When 4H-ZnSe (P63mc) (+3.6% biaxial strain in the (0001) plane, other dimensions held) is calculated with PBE0@PBE, the calculated direct band gap is 2.743 eV. Experiment gives ZnSe (F-43m) a band gap of 2.7 eV (p-type).
We ran PBE+U on CrBaRbO₃ (Cmce) and found that its maximum spin magnetic moment on a single atom is 2.980 μB.
We ran r²SCAN on SnGaPbH (P3m1) (remark: doubtful) and found that its DOS near EF (about ±0.2 eV) is 0.155 states/eV per atom.
We ran PBE on Sn₂TiS₆ (P3̄m1) and found that its calculated band gap Eg is 0.39 eV.
When 2H-copper indium oxide (P6₃/mmc) (biaxially strained by -3.6% in the (0001) plane) is calculated with PBE0, the calculated direct band gap is 3.478 eV.
We ran PBEsol on SnGeO₄ (Cmmm) and found that its cell parameter a is 6.451 Å, its b is 6.561 Å, its lattice parameter c is 3.058 Å, its density is 6.551 g/cm³, its avg. NN distance rNN is 1.929 Å and its shortest O–X distance (X in the first shell) is 1.884 Å.
We ran PET-OMat-S (machine-learned potential) on MoPt2-type Pt₂V (Immm) (+2.4% (100) biaxial strain, out-of-plane dimension fixed) and found that its energy relative to the unstrained structure is 26.93 meV atom⁻¹ and its mean in-plane stress σ∥ (positive = tensile) is 11.60 GPa.
We ran rSCAN on Bi₂SbSe₃ (P3̄m1) (at the lattice parameters of Bi₂SbTe₃) (remark: doubtful) and found that its total density of states (TDOS) at EF is 0.564 states/eV per atom.
When NiMoP2 (P63/mmc) (+1.2% uniaxial strain along [0001]) is calculated with MACE-MPA-0 (machine-learned potential), the volume per atom is 13.4 A^3/atom.
We ran PBE on CdCoO₃ (R3̄) (remark: doubtful: differences from other cells or methods may come from unequal k-meshes, smearings or other settings) and found that its spin polarisation of the electronic states near the Fermi level is -80.89 %.
When WTa₅N₃ (Cm) is calculated with MACE-MPA-0 (machine-learned potential), the compression modulus is 298 GPa.
We ran PBEsol on MoW₂ (P3̄m1) (biaxially strained by +1.5% in the (0001) plane) and found that its (0001) out-of-plane strain is -1.188 %.